{"compound": "Zr3CN2", "space_group": "I4/mmm, #139", "system": "neutral Zr monovacancy (VZr) (next to 4 C and 2 N), 30-atom supercell, referenced to the pure elements", "method": "PBE", "E_form [eV]": 5.85}